Calculations on a C–Ge defect pair (C_N–Ge_Al) in wurtzite AlN (P6_3mc, No. 186) (charge -2, atom: Al with 3 N at 1.91 to 1.92 Å and 1 C at 1.92 Å, 1.9 Å from the defect) with HSE06 ΔSCF on r²SCAN geometries (remark: such values missed their lab check, which had only other elements) yield an Al 2p binding energy shift with respect to the pristine bulk of -1.39 eV.

Calculations on Sr replacing La (Sr_La) in rhombohedral LaAlO3 (R-3c, No. 167) (charge -1, atom: Al with 6 O at 1.89 to 1.92 Å, 3.3 Å from the defect) with PBEsol ΔSCF on r²SCAN geometries (remark: such values missed their lab check, which had only other elements) yield an Al 2p binding energy shift with respect to the pristine bulk of -0.09 eV.

With HSE06 ΔSCF on r²SCAN geometries, we obtain for an Al–Zr defect pair (Al_Ga–Zr_Ga) in beta-Ga2O3 (charge +1, on the Ga site with 6 O at 1.94 to 2.07 Å, atom: Al with 6 O at 1.86 to 2.03 Å, part of the defect) (remark: such values missed their lab check, which had only other elements) an Al 2p core-level shift with respect to Al_Ga in the 0 charge state of 0.46 eV.

With HSE06 ΔSCF, we obtain for an Al atom (bonded to 1 H at 1.69 Å and 3 O at 1.77 to 1.78 Å; bonded to the added H; 0.5 Å into the amorphous Al2O3 from the interface) at an O vacancy with added 2 H (charge +2; 0.6 Å into the amorphous Al2O3 from the interface) in a stack of amorphous Al2O3 film on a β-Ga2O3(-201) substrate (remark: atoms' shifts narrowly missed their lab check; one small model of the interface; the glass has partly ordered; atoms move off their sites; the frozen core made Al's shifts 12% off in test molecules) an Al 2p chemical shift from the average binding energy in the bulk-like region of the amorphous Al2O3 in the absence of the defect of 0.75 eV.